Calculated properties

TiZr3N4 [No. 139], neutral H(i), 32-atom cell by HSE06 hybrid DFT → DOS near E_F (about ±0.4 eV) 0.316 states/eV per atom
Ga5Pd [No. 140], Ni(Pd), 1 in 4 by AM05 (remark: doubtful) → DOS near E_F (about ±0.4 eV) 0.251 states/eV per atom
Ag2Mo5 [No. 139], Zn(Ag), 25% Zn by rVV10 → DOS near E_F (about ±0.4 eV) 0.810 states/eV per atom
Pd9ZrY2 [No. 123], neutral H(i), 24-atom cell by HSE06 hybrid DFT → DOS near E_F (about ±0.4 eV) 0.159 states/eV per atom
Ni8N [No. 225], Pd(Ni) (13-fold site), 1 in 32 by DFT (PBEsol) → DOS near E_F (about ±0.4 eV) 1.505 states/eV per atom, near-E_F spin polarization -33.69 %, net μ_spin per cell 9.504 Bohr magnetons, maximum atom-resolved spin moment 0.644 Bohr magnetons
Zn4NiPtScLa [No. 38] by DFT-LDA → DOS near E_F (about ±0.4 eV) 0.527 states/eV per atom
InCu5Au6 [No. 10] by r2SCAN+rVV10 → DOS near E_F (about ±0.4 eV) 0.282 states/eV per atom
Sc6As2P3S [P-1], Ti substituting for Sc (next to 1 As, 3 P and 2 S), 1 in 18 by r2SCAN meta-GGA → DOS near E_F (about ±0.4 eV) 0.248 states/eV per atom
Ta5Ge [No. 65] by r2SCAN meta-GGA → DOS near E_F (about ±0.4 eV) 0.734 states/eV per atom
IrTi2WO8 [No. 35], neutral Vac(O) (site 4 of 4), 24-atom cell by DFT (PBEsol) (remark: doubtful: the cell isn't fully relaxed) → DOS near E_F (about ±0.4 eV) 0.176 states/eV per atom
Pt2IrS6 [No. 12], neutral Vac(Pt), 27-atom cell by r2SCAN+D3(BJ) → DOS near E_F (about ±0.4 eV) 0.383 states/eV per atom
In3Ag2Au3 [No. 193], Ni(Ag), 1 in 8 by r2SCAN meta-GGA → DOS near E_F (about ±0.4 eV) 0.294 states/eV per atom